First-principles data

| compound | symmetry | functional | result |
|---|---|---|---|
| ScTiCu$_4$Al$_2$ | I4$_1$/amd | DFT (r2SCAN) | Sc 3d orbital occupancy per atom 2.1; normalized first moment of the occupied Sc 3d projected density of states about E$_F$ -2.46 eV; Ti 3d orbital occupancy per atom 3.1; normalized first moment of the occupied Ti 3d projected density of states about E$_F$ -2.24 eV; Cu 3d orbital occupancy per atom 9.7; normalized first moment of the occupied Cu 3d projected density of states about E$_F$ -3.77 eV |
| VH2P3O10 | P21/c | r2SCAN+U | V 3d orbital occupancy per atom 3.0; occupied V 3d band centre relative to the VBM -2.27 eV; H 1s orbital occupancy per atom 0.3; occupied H 1s band centre relative to the VBM -9.24 eV; P 3p orbital occupancy per atom 1.0; occupied P 3p band centre relative to the VBM -7.23 eV |